Calculated properties

Ca2CuAuN (P4/mmm) | BLYP | ΔHf -0.82 eV/atom
SeO2 (Ima2) | HSE06 | calculated minimum direct band gap 4.373 eV
ordered Hf0.5Zr0.5Co2 (F-43m) | MACE-MPA-0 (machine-learned potential) | volume per atom 13.7 Å³ per atom
CuScGeS4 (I-4) | PET-OMat-S (machine-learned potential) | ΔHf -0.80 eV/atom
K2ZnCl4 (I4/mmm) | PET-OMat-S (machine-learned potential) | ΔHf -1.74 eV/atom
Mg6GeO8 (Fm-3m) | DD-RSH-CAM | calculated VBM–CBM gap 8.42 eV
Hf2O (P-3m1) | PBEsol+SOC | N(E) within ~0.2 eV of EF 0.243 states/eV per atom | average vF 6.308 10⁵ m/s
CsKRb2Ag4Te4 (I4mm) | r2SCAN+D4 | static dielectric constant 11.4
KInCl2 (R-3m) | r2SCAN | electron band mass 0.61 m0
wolframite-type MgMoO4 (P2/c) | r2SCAN | electron band mass 1.81 m0
PdGaSn (F-43m), lattice fixed to that of PdAlSn | r2SCAN (remark: without LO-TO splitting) | maximum zone-center phonon frequency (no LO-TO splitting) 173 cm⁻¹
Li2SnO3 (Cmmm), uniaxial [100] strain of +1.2% | LDA | calculated VBM–CBM gap 2.31 eV
Ca6CuAu2Bi3 (Immm) | HSE06 (remark: doubtful: it includes the strain energy of another functional's geometry) | mixing enthalpy with respect to Fm-3m Ca2AuBi and Fm-3m Ca2CuBi -0.746 meV per atom
CaTlInCl4 (Cm) | optPBE-vdW | calculated VBM–CBM gap 3.13 eV
Cs2Be2Br3Cl3 (P1) | PBEsol | bulk modulus B 9 GPa
BaSrGa (F-43m) | rev-vdW-DF2 | volume per atom 41.7 Å³ per atom
FrPtF6 (R-3m) | PBEsol | elastic stiffness constant C33 15.69 GPa | elastic stiffness constant C44 4.58 GPa | Poisson's ratio (Hill) 0.343 | vL (polycrystal) 1.600 km s⁻¹ | isotropic aggregate VS 0.782 km s⁻¹ | ΘD (elastic) 97.43 K
CoPt2NiSi2 (R3m), +1.5% biaxial strain parallel to (0001) | SevenNet-0 (machine-learned potential) (remark: doubtful: it relaxed to a cell whose proportions differ from the given one's by over 8%) | volume per atom 14.0 Å³ per atom
RuSe2 (P42/mnm) | PBEsol+DMFT | largest lasting magnetic moment of any d shell in the paramagnetic regime 0.079 μ_B | largest equal-time local magnetic moment of any d shell 1.466 μ_B | mass enhancement m*/m 1.107
ordered Sc0.5Ga0.5N (P4/nmm), lattice fixed to that of ScInN2 | M06-SX | calculated minimum direct band gap 2.188 eV
Zr2GaN (C2/m) | AM05 | N(E) within ~0.4 eV of EF 0.383 states/eV per atom
Zr2RuSi2 (Immm) | r2SCAN | bulk resistivity at room temperature 38.9 μΩ·cm
ordered In0.5Al0.5N (R-3m), under 7.5 GPa pressure | r2SCAN | volume per atom 10.1 Å³ per atom
SrAuIn2Ge (I4mm), +1% uniaxial strain along [110] | r2SCAN+SOC | N(E) within ~0.2 eV of EF 0.240 states/eV per atom | energy difference ΔE with respect to the unstrained lattice 0.591 meV per atom | uniaxial stress σ (positive in tension) 0.751 GPa